Computed values

Crystal  Space group  experiment  Method  Remark  Bulk modulus [GPa]
CsRbAgSbCl6  F-43m  -  DFT-LDA  -  38
ScVSiGe  Pmc2_1  -  PET-OMAD-S (machine-learned potential)  -  128
MoSiC2  P3m1  -  SevenNet-0 (machine-learned potential)  -  194
L12-ordered NiPt3  -  -  DFT (PBEsol)  -  271
ordered Si1.5Sn0.5C  P3m1  -  SevenNet-0 (machine-learned potential)  -  71
ordered Ga0.25Al0.75Sb0.5As0.5  Amm2  -  DFT (PBEsol)  -  61
ordered Cd0.4Hg0.6Se0.4Te0.6  Imm2  -  DFT (PBEsol)  -  45
Bi2InSbTe4Se2  Cm  -  PET-OMat-S+D3(BJ) (machine-learned potential)  -  36
3C-SiC  F-43m  bulk modulus 225 GPa (β (3C), 298 K, from elastic constants)  Tersoff (force field)  -  224
Mn2Fe2Ni3Pt9  I4/mmm  -  PET-OMat-S (machine-learned potential)  -  159
Zr2Nb3Si2N3  Cm  -  MACE-MPA-0 (machine-learned potential)  -  170
La3ScGe3  P-6m2  -  PET-OMAD-S (machine-learned potential)  doubtful: it relaxed to a cell whose proportions differ from the given one's by over 8%  55
silver  -  bulk modulus 103.6 GPa  PET-OMAD-S (machine-learned potential)  -  112
Co6Ni2Si3Ge  Pm  -  MACE-MPA-0 (machine-learned potential)  -  216
rubidium cadmium bromide  Pm-3m  -  r2SCAN meta-GGA  -  30
RuNiGe2  P21/m  -  PET-OMat-S (machine-learned potential)  -  148